Calculated properties

## tetragonal Ta3Nb4Fe [P4/mmm, #123], neutral vacancy on the Fe sublattice, supercell of 32 atoms
r2SCAN+rVV10 results
density of electronic states g(E) within roughly 0.4 eV on either side of the Fermi level: 1.144 states/eV per atom
degree of spin polarisation around E_F: -2.05 %
largest on-site spin moment: 2.364 μB

## In4Ga2AlP7 [R3m], Mg substituting for In (site 3 of 4), 1 in 12
r2SCAN+rVV10 results
ΔE_sub: 0.25 eV

## cubic ZrNi4Cu [F-43m, #216], Pt substituting for Ni, 1-in-16 replacement
DFT (LDA) results
density of electronic states g(E) within roughly 0.4 eV on either side of the Fermi level: 0.708 states/eV per atom

## hexagonal La2Ni2GeSi [P-6m2, #187]
DFT-r2SCAN results
length of lattice vector a: 4.083 Å
cell parameter along the c axis: 8.698 Å